Calculated properties

ordered WVS3.5Se0.5 (P1), tantalum substituting for vanadium (site 1 of 2), 1 out of 4
functional: HSE06+D3(BJ)
N(E) within ~0.4 eV of EF: 0.086 states/eV per atom
spin polarisation in the vicinity of the Fermi level: -60.66 %
net μ_spin per cell: 3.94 μ_B
maximum spin magnetic moment on a single atom: 1.182 μ_B

L12 InNi3, zirconium substituting for nickel, 1 out of 24
functional: PBEsol
N(E) within ~0.4 eV of EF: 1.130 states/eV per atom
net μ_spin per cell: 0.000 μ_B
maximum spin magnetic moment on a single atom: 0.000 μ_B

ScAu2Zn (Fm-3m), Y substituting for Sc, 1 in 8
functional: r2SCAN
N(E) within ~0.4 eV of EF: 0.448 states/eV per atom

Hf3N (P6322)
functional: HISS
remark: doubtful: the average over energy may be far from the value at the Fermi level itself, and can even change the other way
N(E) within ~0.4 eV of EF: 0.242 states/eV per atom

CuNi3SbSn2 (Cm), neutral copper vacancy, 35 atoms/cell
functional: LDA
N(E) within ~0.4 eV of EF: 0.495 states/eV per atom

Ca2Ge3Pd4Sc (P-4m2)
functional: r2SCAN+SOC
N(E) within ~0.4 eV of EF: 0.535 states/eV per atom

Ta2TiC3 (Pmmm), neutral Ti-on-Ta antisite (site 2 of 3), 48-atom cell
functional: vdW-DF3-opt1
N(E) within ~0.4 eV of EF: 0.313 states/eV per atom

CuMgPd2 (I4/mmm), platinum substituting for palladium (site 1 of 2), 1 out of 16
functional: r2SCAN
N(E) within ~0.4 eV of EF: 0.230 states/eV per atom

Ga2Hf6Pd (P-62m), neutral gallium vacancy, 27 atoms/cell
functional: HSE06
N(E) within ~0.4 eV of EF: 0.642 states/eV per atom

CoNi4Pt2 (P-1)
functional: HSE06
N(E) within ~0.4 eV of EF: 0.267 states/eV per atom
spin polarisation in the vicinity of the Fermi level: -9.51 %
maximum spin magnetic moment on a single atom: 2.177 μ_B

CuIn4Ir (Fmmm), silver substituting for copper, 1 out of 4
functional: PBEsol
N(E) within ~0.4 eV of EF: 0.507 states/eV per atom

In3La3Rh2 (P31m), neutral interstitial indium, 24 atoms/cell
functional: optB86b-vdW
N(E) within ~0.4 eV of EF: 0.676 states/eV per atom